Within DFT (r2SCAN), orthorhombic ZrPdZn₂ in Pmmn is found to have a 4d-projected local density of states at the Fermi level per eV per zirconium atom of 0.63, a 4d-projected local density of states at the Fermi level per eV per palladium atom of 0.20 and a 3d-projected local density of states at the Fermi level per eV per zinc atom of 0.007. cubic BaAgGa in P2₁3 was studied in DFT (r2SCAN), where its density of states at the Fermi level equals 0.24 per eV per atom. C10H11N3OS in P-1 was studied in r2SCAN+rVV10, where its mh at 14° to the (100) plane normal equals 11 mₑ, its m* of holes at 14° from the c-axis equals 28 mₑ and its effective mass of holes at 21° to the ac-plane normal equals 35 mₑ. Zn(BF4)2 in C2/m was studied in r2SCAN+rVV10, where its shear modulus μ equals 10.7 GPa, its Young's modulus (Y) equals 27.5 GPa, its negative ratio of transverse to axial strain equals 0.28, its crystal density equals 3.19 g/cc, its hydrostatic bulk modulus equals 15.8 GPa and its universal elastic anisotropy index equals 4.1. Within DFT (r2SCAN), CoPd2Pt in P4/mmm is found to have a C_abs/V of a small sphere in water (400–700 nm) of 13 μm²/μm³ and a C_abs/V of a small sphere in water (700–1350 nm) of 2.8 μm²/μm³. SrRh6P4 in P-6m2 was studied in DFT (r2SCAN), where its colour parameter L* equals 76, its color coordinate a* equals 1, its colour coordinate b* equals -3 and its C* value in CIELAB color space equals 3. tetragonal YPt₉In₂ in P4/mmm was studied in DFT (r2SCAN), where its unscreened Drude plasma energy equals 3.90 eV, its smallest principal Drude plasma energy ħω_p equals 3.34 eV, its lowest plasmon excitation energy equals 22.02 eV, its solar energy absorption of an opaque layer equals 39 %, its light transmittance τv of a 10 nm layer equals 13 % and its width of the hyperbolic region equals 0.00 eV. AgSeS in P2/m was studied in DFT (r2SCAN), where its unscreened Drude plasma energy equals 4.60 eV, its smallest principal Drude plasma energy ħω_p equals 4.29 eV, its lowest plasmon excitation energy equals 7.65 eV, its plasmonic quality factor −ε1/ε2 at 633 nm equals 0.10, its solar energy absorption of an opaque layer equals 50 % and its light transmittance τv of a 10 nm layer equals 70 %. Within r2SCAN+rVV10, rhombohedral Ti₃TaTe₈ in R3̄m is found to have a principal EFG component Vzz at the Ti site of -3.39 ×10²¹ V/m², an EFG asymmetry (Ti) of 0.21, a magnitude of the Ti quadrupole coupling constant of 20.3 MHz, a highest ν_NQR(Ti) of 4.32 MHz, a principal EFG component Vzz at the Ta site of -16.9 ×10²¹ V/m² and an EFG asymmetry (Ta) of 0.00. Within r2SCAN+rVV10, RbCeS2 in R-3m is found to have a density-of-states mass of conduction electrons of 2.4 mₑ, an effective density of states in the conduction band at 300 K of 9.2e+19 cm⁻³, an energy separation to the next conduction band of the same spin of 0.04 eV, a ΔE from CBM to opposite-spin CBM of 0.16 eV, a mh* of 35 mₑ and a hole DOS effective mass of 21 mₑ. Within DFT (r2SCAN), monoclinic Mg₃Mo₂O₈(OH)₂ in P2₁/c is found to have a density-of-states mass of conduction electrons of 14 mₑ, an effective density of states in the conduction band at 300 K of 1.3e+21 cm⁻³, an energy separation to the next conduction band of 0.00 eV, a mh* of 6.9 mₑ, a hole DOS effective mass of 9.3 mₑ and an effective valence band density of states (300 K) of 7.1e+20 cm⁻³. Within DFT (r2SCAN), monoclinic MnSc₂Se₄ in C2/m is found to have a conduction-band effective mass along b of 0.36 mₑ, a me* (5° from [001]) of 1.3 mₑ and an electron effective mass at 5° from the normal to the bc plane of 2.9 mₑ. orthorhombic K₃LiP₂O₇ in C222₁ was studied in hybrid DFT (HSE06), where its calculated electronic band gap equals 6.88 eV. Within r2SCAN+rVV10, triclinic C₁₈H₁₄O₂S₂ in P1̄ is found to have an electron occupation of the 2p subshell per carbon atom of 2.7, a VBM-referenced center of mass of the occupied C 2p partial DOS of -5.72 eV, an electron occupation of the 1s subshell per hydrogen atom of 0.7, a VBM-referenced center of mass of the occupied H 1s partial DOS of -6.79 eV, an electron occupation of the 2p subshell per oxygen atom of 4.6 and a VBM-referenced center of mass of the occupied O 2p partial DOS of -4.19 eV. Within DFT (r2SCAN), monoclinic PdS₂O₇ (palladium(II) disulfate) in P2₁/c is found to have a C44 of 19.5 GPa, a C55 of 15.9 GPa, a C66 of 34.5 GPa, a C15 of 4.1 GPa, a C25 of 4.2 GPa and a C35 of -0.8 GPa. Within r2SCAN+rVV10, trigonal AgTaNbS₄ in P3m1 is found to have a ΔEf of -1.05 eV atom⁻¹.